Computed values

| crystal | symmetry | case | theory | remark | result |
|---|---|---|---|---|---|
| monoclinic hafnium oxide | - | substitutional F on the O site adjacent to substitutional La on the Hf site (F_{O}–La_{Hf}), charge -1, spin 1/2, on the O site with 3 Hf at a mean 2.08 Å, about C1 symmetry, nucleus: La with 6 O at 2.22 to 2.43 Å and 1 F at 2.34 Å, part of the defect, 4.23 Å from the atom with the most spin | r2SCAN on HSE06 geometries | this charge is never the stable one | net spin on the atom (in its Voronoi cell) 0.001 electrons |
| diamond cubic silicon | Fd-3m | substitutional Au impurity adjacent to a substitutional Sn impurity (Au_{Si}–Sn_{Si}), charge 0, spin 1/2, about Cs symmetry, nucleus: Si with 3 Si at 2.32 to 2.37 Å and 1 Au at 2.40 Å, with the most spin, mean of 2 alike | HSE06 | - | net spin on the atom (in its Voronoi cell) 0.196 electrons; net s spin on the atom (in its PAW sphere) 0.011 electrons; net p spin on the atom (in its PAW sphere) 0.075 electrons; net d spin on the atom (in its PAW sphere) 0.001 electrons |
| 4H-silicon carbide | - | substitutional S on the Si site (S_{Si}), 4H polytype, charge -1, spin 1/2, on the quasi-cubic site of Si, about Cs symmetry, nucleus: Si with 4 C at 1.88 to 1.89 Å, 3.47 Å from the atom with the most spin, mean of 2 alike | HSE06 | - | net spin on the atom (in its Voronoi cell) 0.002 electrons; net s spin on the atom (in its PAW sphere) 0.002 electrons |
| monoclinic zirconia | - | substitutional Hf on the Zr site adjacent to substitutional Y on the Zr site (Hf_{Zr}–Y_{Zr}), charge +1, spin 1, about C1 symmetry, nucleus: Hf with 7 O at 2.04 to 2.26 Å, part of the defect, 3.83 Å from the atom with the most spin | DD-PBE0 on HSE06 geometries | - | net spin on the atom (in its Voronoi cell) 0.000 electrons |